DFT results

Within r2SCAN, LaSc$_{2}$Ge$_{3}$ (#63) is found to have a density of 5.70 g/cm3, an energy relative to the most stable decomposition products of 90 meV atom⁻¹, a cohesive energy (E$_{coh}$) of 4.77 eV atom⁻¹ and a N(E$_{F}$) of 0.51 per eV per atom.
Nb4Si (P4/nbm) was studied in PBEsol, where its density equals 7.92 g/cm3 and its N(E$_{F}$) equals 0.76 per eV per atom. In the lab, Nb4Si (hexagonal) shows a density of 8.01 g/cm³ (theoretical density).
Within r2SCAN, GaNb3N6 (P1) is found to have a density of 5.73 g/cm3, an energy relative to the most stable decomposition products of 63 meV atom⁻¹ and a cohesive energy (E$_{coh}$) of 6.01 eV atom⁻¹.
Within r2SCAN, ScMnNi$_{4}$ (#216) is found to have a density of 7.30 g/cm3, an energy relative to the most stable decomposition products of -12 meV atom⁻¹, a cohesive energy (E$_{coh}$) of 4.69 eV atom⁻¹ and a N(E$_{F}$) of 0.84 per eV per atom.
CaGe8 (P63mc) was studied in r2SCAN, where its density equals 4.96 g/cm3, its cohesive energy (E$_{coh}$) equals 3.84 eV atom⁻¹ and its N(E$_{F}$) equals 0.025 per eV per atom.
Li$_{36}$Ni$_{9}$Ge$_{2}$O$_{31}$ (#5) was studied in r2SCAN+U, where its density equals 3.35 g/cm3 and its energy relative to the most stable decomposition products equals 43 meV atom⁻¹.
Within r2SCAN, CaAgTe$_{2}$ (#5) is found to have a density of 5.60 g/cm3, an energy relative to the most stable decomposition products of 20 meV atom⁻¹, a cohesive energy (E$_{coh}$) of 3.35 eV atom⁻¹ and a N(E$_{F}$) of 0.11 per eV per atom.
Within r2SCAN, TaRuAs (#62) is found to have a density of 13.03 g/cm3, an energy relative to the most stable decomposition products of 84 meV atom⁻¹, a cohesive energy (E$_{coh}$) of 6.15 eV atom⁻¹ and a N(E$_{F}$) of 0.22 per eV per atom.